First-principles data

| crystal | system | theory | mean atomic charge of Sc from Bader analysis [e] | mean atomic charge of Zr from Bader analysis [e] | mean atomic charge of O from Bader analysis [e] | mean atomic charge of H from Bader analysis [e] |
|---|---|---|---|---|---|---|
| antipolar Pbca ZrO$_{2}$ co-doped with 3.12% Sc on the cation sublattice and 1.56% H on the anion sublattice | stress-free, one quasi-random Zr31ScO63H cell | r2SCAN+rVV10 | 2.11 | 2.69 | -1.35 | -0.65 |